Formula  Space group  System  Theory  Remark  Result
Fe$_4$MnNi$_{11}$  Cm  -  AM05  -  density of electronic states g(E) within roughly 0.4 eV on either side of the Fermi level 1.051 states/eV per atom; spin polarization P close to the Fermi level -46.69 %; largest local magnetic moment (spin contribution) 3.078 Bohr magnetons
Ge$_3$La$_2$Ni$_4$Zn$_3$  P6/mmm  -  GGA-PBEsol  -  density of electronic states g(E) within roughly 0.4 eV on either side of the Fermi level 0.542 states/eV per atom
Al$_6$Ni$_2$PtRh$_3$  P4mm  ε$_{biax}$ = -2.25% in the (001) plane, all other strains zero  r2SCAN+rVV10  -  density of electronic states g(E) within roughly 0.4 eV on either side of the Fermi level 0.338 states/eV per atom; strain energy E$_s$ 18.22 meV/atom; ⟨σ$_∥$⟩ (tension positive) -10.68 GPa
CoNiSi$_4$  P4/nmm  shear strain of +5.4% between the [001] and [100] directions  GGA-PBE  -  density of electronic states g(E) within roughly 0.4 eV on either side of the Fermi level 0.208 states/eV per atom; strain energy E$_s$ 11.67 meV/atom; σ$_{shear}$ 5.032 GPa
Al$_8$TaTi$_3$  Imm2  -  vdW-DF-C09  -  density of electronic states g(E) within roughly 0.4 eV on either side of the Fermi level 0.466 states/eV per atom
Al$_4$CdCuO$_8$  F$\bar{4}$3m  -  GGA-PBE  doubtful  density of electronic states g(E) within roughly 0.4 eV on either side of the Fermi level 0.241 states/eV per atom; spin polarization P close to the Fermi level -77.93 %
Al$_9$TaTiW  Fmm2  -  RPBE  -  density of electronic states g(E) within roughly 0.4 eV on either side of the Fermi level 0.256 states/eV per atom
C$_3$Lu$_2$  I$\bar{4}$3d  in the unit cell of La$_2$C$_3$  GGA-PBEsol  -  density of electronic states g(E) within roughly 0.4 eV on either side of the Fermi level 0.361 states/eV per atom
Ge$_2$Mo  Pnma  -  r²SCAN  -  density of electronic states g(E) within roughly 0.4 eV on either side of the Fermi level 0.126 states/eV per atom
AuBi  P4/nmm  in the unit cell of InBi  r2SCAN+rVV10  -  density of electronic states g(E) within roughly 0.4 eV on either side of the Fermi level 0.714 states/eV per atom; highest zone-center phonon frequency of the computed cell 97.86 cm^-1
MoO$_8$TiW$_2$  Cm  -  GGA-PBEsol  -  density of electronic states g(E) within roughly 0.4 eV on either side of the Fermi level 0.282 states/eV per atom
NbO$_8$TiV$_2$  Cmmm  under biaxial strain of -0.5% in the (001) plane  GGA-PBEsol  -  density of electronic states g(E) within roughly 0.4 eV on either side of the Fermi level 0.452 states/eV per atom; spin polarization P close to the Fermi level 85.86 %; largest local magnetic moment (spin contribution) 1.295 Bohr magnetons; strain energy E$_s$ 0.729 meV/atom; ⟨σ$_∥$⟩ (tension positive) -1.989 GPa
AlB$_2$P$_3$  P$\bar{6}$m2  -  DFT-LDA  -  density of electronic states g(E) within roughly 0.4 eV on either side of the Fermi level 0.239 states/eV per atom
NbS$_8$W$_3$  Imm2  under biaxial strain of -3% in the (010) plane  DFT-LDA  -  density of electronic states g(E) within roughly 0.4 eV on either side of the Fermi level 0.284 states/eV per atom
B$_3$COs$_2$  Pmn2$_1$  external pressure of 12 GPa  DFT-LDA  -  density of electronic states g(E) within roughly 0.4 eV on either side of the Fermi level 0.363 states/eV per atom
Co3NiSi8  Pmmm  -  GGA-PBEsol  -  density of electronic states g(E) within roughly 0.4 eV on either side of the Fermi level 0.277 states/eV per atom
α-Bi$_2$Rh  -  -  GGA-PBEsol  -  density of electronic states g(E) within roughly 0.4 eV on either side of the Fermi level 0.358 states/eV per atom
C$_2$N$_5$Ti$_5$V$_2$  R3m  -  r²SCAN  -  density of electronic states g(E) within roughly 0.4 eV on either side of the Fermi level 0.435 states/eV per atom
C$_6$Ta$_4$VW  P3m1  ε$_{biax}$ = -3.6% in the (0001) plane, all other strains zero  rev-vdW-DF2  -  density of electronic states g(E) within roughly 0.4 eV on either side of the Fermi level 0.342 states/eV per atom; strain energy E$_s$ 71.96 meV/atom; ⟨σ$_∥$⟩ (tension positive) -33.73 GPa
NbMoReWS8  Pmm2  -  GGA-PBE  -  density of electronic states g(E) within roughly 0.4 eV on either side of the Fermi level 0.349 states/eV per atom
CGe$_2$Mn$_2$Y  P4/mmm  alternating spin-up and spin-down (110) planes  r²SCAN  -  density of electronic states g(E) within roughly 0.4 eV on either side of the Fermi level 0.450 states/eV per atom; largest local magnetic moment (spin contribution) 2.588 Bohr magnetons
Mo$_2$S$_8$VW  P3m1  under biaxial strain of +1.5% in the (0001) plane  GGA-PBE  -  density of electronic states g(E) within roughly 0.4 eV on either side of the Fermi level 0.157 states/eV per atom; spin polarization P close to the Fermi level -24.61 %; largest local magnetic moment (spin contribution) 0.677 Bohr magnetons
C$_2$GePb$_3$  P3m1  -  DFT-LDA  -  density of electronic states g(E) within roughly 0.4 eV on either side of the Fermi level 0.270 states/eV per atom
MoReS$_3$Se  P$\bar{6}$m2  under biaxial strain of +3% in the (0001) plane  GGA-PBE  -  density of electronic states g(E) within roughly 0.4 eV on either side of the Fermi level 0.504 states/eV per atom
LiNaO$_6$Ti$_4$  P$\bar{3}$m1  -  GGA-PBE  -  density of electronic states g(E) within roughly 0.4 eV on either side of the Fermi level 0.345 states/eV per atom
HfN$_2$W  P$\bar{6}$  ε$_{biax}$ = +2.25% in the (0001) plane, all other strains zero  GGA-PBE  -  density of electronic states g(E) within roughly 0.4 eV on either side of the Fermi level 0.175 states/eV per atom; strain energy E$_s$ 23.61 meV/atom; ⟨σ$_∥$⟩ (tension positive) 13.95 GPa
Cu$_6$Sn$_5$  C2/c  under biaxial strain of +2% in the (001) plane  DFT-LDA  -  density of electronic states g(E) within roughly 0.4 eV on either side of the Fermi level 0.341 states/eV per atom
CdCu$_2$O$_6$Pb$_3$  P4mm  -  r²SCAN  -  density of electronic states g(E) within roughly 0.4 eV on either side of the Fermi level 0.227 states/eV per atom; spin polarization P close to the Fermi level -8.38 %
Ge$_4$Ni$_4$Pd$_3$Si  I4mm  under biaxial strain of +2% in the (001) plane  LAK  -  density of electronic states g(E) within roughly 0.4 eV on either side of the Fermi level 0.396 states/eV per atom
Al$_4$C$_5$Zr$_2$  R$\bar{3}$m  ε$_{biax}$ = +1.5% in the (0001) plane, all other strains zero  TPSS  -  density of electronic states g(E) within roughly 0.4 eV on either side of the Fermi level 0.170 states/eV per atom
MoReS$_8$W$_2$  P$\bar{6}$m2  under biaxial strain of -1% in the (0001) plane  GFN1-xTB (tight binding)  -  density of electronic states g(E) within roughly 0.4 eV on either side of the Fermi level 0.307 states/eV per atom
ordered Si$_{1.5}$Ge$_{0.5}$C  Pmm2  under biaxial strain of -0.8% in the (010) plane  GGA-PBEsol  -  density of electronic states g(E) within roughly 0.4 eV on either side of the Fermi level 0.137 states/eV per atom